Computed values

amorphous Si71B13Al8Sr8 oxynitride with 62% N; r2SCAN+rVV10 (remark: a learned potential made the glass); mass density (ρ): 2.897 g/cm3; Young's modulus: 138.650 GPa; average cation coordination number: 4.111; mean bond distance: 1.837 angstrom; formation energy: -1.744 eV/atom
amorphous S8.7Sb22Si11Te58.3; a learned potential; mass density (ρ): 5.124 g/cm3; number density (ρN): 28.828 atoms/nm³; mean coordination number (MCN): 2.791
amorphous As42S58; r2SCAN+rVV10 (remark: a learned potential made the glass); mass density (ρ): 3.16 g/cm3
amorphous Al0.5Hf0.29Sc0.21O1.645; r2SCAN+rVV10 (remark: a learned potential made the glass); mass density (ρ): 5.49 g/cm3